Computed values

Hf1 O4 Zr1 [Pc, #7], F atom occupying an O lattice site next to a N atom occupying an O lattice site, polar orthorhombic phase, Hf and Zr in alternate (001) planes, charge +2, on the O site with 2 Hf at 2.04 to 2.13 Å and 1 Zr at 2.17 Å and the O site with 2 Zr at 2.04 to 2.16 Å and 1 Hf at 2.13 Å, atom: Zr with 5 O at 2.04 to 2.12 Å, 1 N at 2.17 Å and 1 F at 2.38 Å, 2.2 Å from the defect by PBEsol ΔSCF on r²SCAN geometries (remark: such values missed their lab check, which had only other elements) → Zr 3d binding energy shift with respect to the pristine bulk 0.12 eV
o-phase Hf$_{0.5}$Zr$_{0.5}$O$_2$(100) on an amorphous SiO$_2$ layer, Zr atom (bonded to 7 O at 1.99 to 2.60 Å; 2.4 Å from the defect's centre; 3.9 Å into the orthorhombic Hf0.5Zr0.5O2 from the interface) at an O vacancy (charge +2; 1.8 Å into the orthorhombic Hf0.5Zr0.5O2 from the interface) in a stack by HSE06 ΔSCF (remark: atoms' shifts narrowly missed their lab check; one small model of the interface; the alloy is an ordered stand-in) → Zr 3d BE shift vs. the same atom without the defect 0.27 eV
monoclinic ZrO2 [P21/c], interstitial C, charge +2, atom: Zr with 7 O at 2.03 to 2.28 Å and 1 C at 2.64 Å, 2.6 Å from the defect by HSE06 ΔSCF on r²SCAN geometries (remark: such values missed their lab check, which had only other elements) → Zr 3d binding energy shift with respect to the pristine bulk 0.69 eV
O4 Si1 Zr1 [I4$_1$/amd, #141], P atom occupying a Si lattice site, charge +1, atom: Zr with 8 O at 2.12 to 2.36 Å, 3.0 Å from the defect by r²SCAN ΔSCF (remark: such values missed their lab check, which had only other elements) → Zr 3d binding energy shift with respect to the pristine bulk 0.43 eV, Zr 3d BE shift due to initial-state effects, relative to the perfect lattice 0.44 eV, core-hole screening component of the zirconium 3d XPS chemical shift vs. the defect-free crystal -0.01 eV
amorphous ZrO2 between TiN(001) electrodes with 5.2 more O per nm², Zr atom (bonded to 7 O at 2.06 to 2.34 Å and 1 N at 2.64 Å; 2.5 Å into the amorphous ZrO2 from the electrode's outer plane) in a stack by LAK ΔSCF on r²SCAN geometries (remark: atoms' shifts narrowly missed their lab check; one small model of the interface; the shift's zero is unsure by a few tenths of an eV) → Zr 3d binding energy shift relative to the average in amorphous ZrO$_2$ at 3 to 5.5 Å from the metal -0.12 eV
low quartz (SiO$_2$), F atom occupying an O lattice site next to a Zr atom occupying a Si lattice site, charge +1, atom: Zr with 6 O at 1.90 to 2.83 Å, part of the defect by HSE06 ΔSCF on r²SCAN geometries (remark: such values missed their lab check, which had only other elements) → Zr 3d binding energy minus that of zirconium substituting for silicon in charge state 0 1.62 eV